Computed values

When SrHgSn in P63mc is calculated with r²SCAN, the Hg 5d orbital occupancy per atom is 9.9, the centre of gravity of the occupied Hg 5d states with respect to the Fermi energy is -8.08 eV, the Sn 5s orbital occupancy per atom is 1.7, the centre of gravity of the occupied Sn 5s states with respect to the Fermi energy is -7.68 eV, the Sn 5p orbital occupancy per atom is 3.9 and the centre of gravity of the occupied Sn 5p states with respect to the Fermi energy is -2.33 eV.

We ran r²SCAN on NaTl2Rh3O8 in R3m and found that its Tl 6s orbital occupancy per atom is 1.1, its centre of gravity of the occupied Tl 6s states with respect to the Fermi energy is -5.18 eV, its Tl 6p orbital occupancy per atom is 0.7, its centre of gravity of the occupied Tl 6p states with respect to the Fermi energy is -4.43 eV, its Rh 4d orbital occupancy per atom is 7.2 and its centre of gravity of the occupied Rh 4d states with respect to the Fermi energy is -2.49 eV.

We ran r²SCAN on La8Co3Au2 in C2/m and found that its Au 5d orbital occupancy per atom is 9.5 and its centre of gravity of the occupied Au 5d states with respect to the Fermi energy is -5.09 eV.

We ran r²SCAN on Zr2CoPdZn in P21/m and found that its Zr 4d orbital occupancy per atom is 3.1, its centre of gravity of the occupied Zr 4d states with respect to the Fermi energy is -2.25 eV, its Co 3d orbital occupancy per atom is 7.9, its centre of gravity of the occupied Co 3d states with respect to the Fermi energy is -1.84 eV, its Pd 4d orbital occupancy per atom is 9.3 and its centre of gravity of the occupied Pd 4d states with respect to the Fermi energy is -3.89 eV.

When Ba3NpO6 in C2/m is calculated with r2SCAN+U, the O 2p orbital occupancy per atom is 4.9 and the occupied O 2p band center relative to the valence band maximum is -1.67 eV.

We ran r²SCAN on LaMg10Zn2 in Fmmm and found that its La 5d orbital occupancy per atom is 3.3, its centre of gravity of the occupied La 5d states with respect to the Fermi energy is -1.30 eV, its La 4f orbital occupancy per atom is 0.1, its centre of gravity of the occupied La 4f states with respect to the Fermi energy is -0.95 eV, its Zn 3d orbital occupancy per atom is 10 and its centre of gravity of the occupied Zn 3d states with respect to the Fermi energy is -7.48 eV.

When Mg2Ag3Sn in P2/m is calculated with r²SCAN, the Ag 4d orbital occupancy per atom is 9.9, the centre of gravity of the occupied Ag 4d states with respect to the Fermi energy is -5.54 eV, the Sn 5s orbital occupancy per atom is 1.7, the centre of gravity of the occupied Sn 5s states with respect to the Fermi energy is -7.41 eV, the Sn 5p orbital occupancy per atom is 3.4 and the centre of gravity of the occupied Sn 5p states with respect to the Fermi energy is -3.30 eV.

We ran r2SCAN+rVV10 on Ra2NpS4 in Pbam and found that its Np 6d orbital occupancy per atom is 2.3, its Np 5f orbital occupancy per atom is 3.9, its occupied Np 5f band center relative to the valence band maximum is -0.80 eV, its S 3p orbital occupancy per atom is 5.0 and its occupied S 3p band center relative to the valence band maximum is -1.85 eV.